Calculated properties

When the reaction MoCl5 → MoCl4* + Cl* at a full inhibitor layer of 1,2,4-triazole (bound by triazole → C2H3N3*; 2.6 per nm²) on bare Mo(110) (1.54 nm² cell) is calculated with rev-vdW-DF2//r2SCAN+rVV10 (remark: not checked against measurements), the final-state energy with products adsorbed, relative to reactants at infinite separation is -3.41 eV.
When the reaction Ru(tmm)(CO)3 → Ru(tmm)(CO)2* + CO* (Ru(tmm)(CO)3 = tricarbonyl(trimethylenemethane)ruthenium) at a full inhibitor layer of pyridine (bound by pyridine → C5H4N* + H*; 3.8 per nm²), less one molecule per cell, on clean C54-TiSi2(001) (1.57 nm² cell) is calculated with optB88-vdW//r2SCAN+rVV10 (remark: not checked against measurements; the slab has a lower form), the final-state energy with products adsorbed, relative to reactants at infinite separation is -0.13 eV.